Calculated properties

At the r²SCAN level, MgY₂F₈ (space group No. 12) (-1.5% uniaxial strain along [010]) shows a maximum first-shell Mg–neighbour separation r_max of 1.996 angstrom and a mean transverse strain ε_trans of 0.339 %.
According to r²SCAN, MgZnO₂ (space group No. 59) has a maximum first-shell Mg–neighbour separation r_max of 2.116 angstrom.
According to HSE06, Mg₂HfTiN₄ (space group No. 10) (+0.5% uniaxial strain along [001]) has a maximum first-shell Mg–neighbour separation r_max of 2.273 angstrom and a mean transverse strain ε_trans of -0.086 %.